First-principles data

SrRh₆GeAs₃ [P6̄m2] | r2SCAN | mean Bader charge (Sr) 1.36 e | mean Bader charge (Rh) -0.24 e | mean Bader charge (Ge) 0.46 e | mean Bader charge (As) -0.12 e
C₂₆H₃₂N₈O₆S₂ [P1̄] | r2SCAN+rVV10 | mean Bader charge (C) 0.30 e | mean Bader charge (H) 0.14 e | mean Bader charge (O) -1.30 e | mean Bader charge (N) -1.35 e | mean Bader charge (S) 3.13 e
Sr₂AgZn₂ [C2/m] | r2SCAN | mean Bader charge (Sr) 1.31 e | mean Bader charge (Ag) -1.01 e | mean Bader charge (Zn) -0.80 e
Ba(OH)₂·H₂O [Pmc2₁] | r2SCAN+rVV10 | mean Bader charge (Ba) 1.63 e | mean Bader charge (O) -1.32 e | mean Bader charge (H) 0.58 e
Sc4MgZr [C2/m] | r2SCAN | mean Bader charge (Sc) 0.68 e | mean Bader charge (Mg) 0.23 e | mean Bader charge (Zr) -2.95 e
MgCo₃B₂ [P6₄22] | r2SCAN | mean Bader charge (Mg) 1.62 e | mean Bader charge (Co) -0.24 e | mean Bader charge (B) -0.46 e
Sr2AgAu4Ge3 [P-4m2] | r2SCAN | mean Bader charge (Sr) 1.46 e | mean Bader charge (Ag) -0.04 e | mean Bader charge (Au) -0.79 e | mean Bader charge (Ge) 0.09 e
NdMg2Ag [Fm-3m] | r2SCAN | mean Bader charge (Nd) 0.66 e | mean Bader charge (Mg) 0.97 e | mean Bader charge (Ag) -2.61 e
C₁₃H₈Br₂INO [P1̄] | r2SCAN+rVV10 | mean Bader charge (C) 0.11 e | mean Bader charge (H) 0.15 e | mean Bader charge (O) -1.21 e | mean Bader charge (N) -1.34 e | mean Bader charge (I) 0.13 e | mean Bader charge (Br) -0.08 e
ScTi₃Rh₄ [P4/mmm] | r2SCAN | mean Bader charge (Sc) 1.56 e | mean Bader charge (Ti) 1.45 e | mean Bader charge (Rh) -1.48 e
Cs₂Y₂NpS₆ [C2/m] | r2SCAN+rVV10 | mean Bader charge (Cs) 0.82 e | mean Bader charge (Y) 2.03 e | mean Bader charge (Np) 2.05 e | mean Bader charge (S) -1.29 e
ErBiCl₆ [C2] | r2SCAN+rVV10 | mean Bader charge (Er) 2.12 e | mean Bader charge (Bi) 1.76 e | mean Bader charge (Cl) -0.65 e
Mg₂IrBi [P4/mmm] | r2SCAN | mean Bader charge (Mg) 1.57 e | mean Bader charge (Ir) -2.44 e | mean Bader charge (Bi) -0.70 e
Cs₂Cd₂Po₂S [C2/m] | r2SCAN+rVV10 | mean Bader charge (Cs) 0.77 e | mean Bader charge (Cd) 0.60 e | mean Bader charge (Po) -0.78 e | mean Bader charge (S) -1.17 e
Ba₂Au₇Ga [P4̄m2] | r2SCAN | mean Bader charge (Ba) 1.42 e | mean Bader charge (Au) -0.46 e | mean Bader charge (Ga) 0.39 e
VCo₃Ni₄ [I4/mmm] | r2SCAN | mean Bader charge (V) 1.13 e | mean Bader charge (Co) 0.02 e | mean Bader charge (Ni) -0.29 e
Fe₃Co₅ [R3̄m] | r2SCAN | mean Bader charge (Fe) 0.26 e | mean Bader charge (Co) -0.16 e
Zr₃Pd₄Bi₂Sb₂ [I4̄2m] | r2SCAN | mean Bader charge (Zr) 1.67 e | mean Bader charge (Pd) -0.99 e | mean Bader charge (Bi) -0.18 e | mean Bader charge (Sb) -0.34 e
Na2Sb5O3(SCN)2F9 [P-1] | r2SCAN+rVV10 | mean Bader charge (Na) 0.92 e | mean Bader charge (Sb) 2.10 e | mean Bader charge (C) 0.48 e | mean Bader charge (O) -1.29 e | mean Bader charge (N) -1.46 e | mean Bader charge (S) 0.24 e
Y2Sc2C3 [C2/m] | r2SCAN | mean Bader charge (Y) 1.81 e | mean Bader charge (Sc) 1.66 e | mean Bader charge (C) -2.31 e
Ta₆MoFe₅ [Cmmm] | r2SCAN | mean Bader charge (Ta) 0.77 e | mean Bader charge (Mo) -0.76 e | mean Bader charge (Fe) -0.78 e
TlSeO₂F [P2₁/m] | r2SCAN+rVV10 | mean Bader charge (Tl) 0.85 e | mean Bader charge (Se) 2.07 e | mean Bader charge (O) -1.12 e | mean Bader charge (F) -0.69 e
Y₆C₂OSe₃ [C2/m] | r2SCAN | mean Bader charge (Y) 1.79 e | mean Bader charge (C) -2.37 e | mean Bader charge (O) -1.57 e | mean Bader charge (Se) -1.47 e
KCdZnBr5 [C2/c] | r2SCAN+rVV10 | mean Bader charge (K) 0.86 e | mean Bader charge (Cd) 1.10 e | mean Bader charge (Zn) 1.03 e | mean Bader charge (Br) -0.60 e
Na₃Cd₂PdO₆ [C2/m] | r2SCAN | mean Bader charge (Na) 0.87 e | mean Bader charge (Cd) 1.26 e | mean Bader charge (Pd) 1.51 e | mean Bader charge (O) -1.10 e
CoPt4Cu2 [Cmmm] | r2SCAN | mean Bader charge (Co) 0.68 e | mean Bader charge (Pt) -0.33 e | mean Bader charge (Cu) 0.32 e
Ti₄AuSnN₂ [P6̄m2] | r2SCAN | mean Bader charge (Ti) 1.50 e | mean Bader charge (Au) -1.24 e | mean Bader charge (Sn) -0.92 e | mean Bader charge (N) -1.93 e
Sc₅Mg₂Fe₂ [Cmce] | r2SCAN | mean Bader charge (Sc) 1.17 e | mean Bader charge (Mg) -0.73 e | mean Bader charge (Fe) -2.19 e
SrCaMgZn [F4̄3m] | r2SCAN | mean Bader charge (Sr) 1.17 e | mean Bader charge (Ca) 1.23 e | mean Bader charge (Mg) -0.87 e | mean Bader charge (Zn) -1.53 e
RbAs₄F₁₃ [I4̄] | r2SCAN | mean Bader charge (Rb) 0.95 e | mean Bader charge (As) 2.08 e | mean Bader charge (F) -0.71 e
La₆Ge₂Bi [Immm] | r2SCAN | mean Bader charge (La) 0.82 e | mean Bader charge (Ge) -1.58 e | mean Bader charge (Bi) -1.79 e
Ba₈AuP₅ [I4̄] | r2SCAN+rVV10 | mean Bader charge (Ba) 1.27 e | mean Bader charge (Au) -0.95 e | mean Bader charge (P) -1.85 e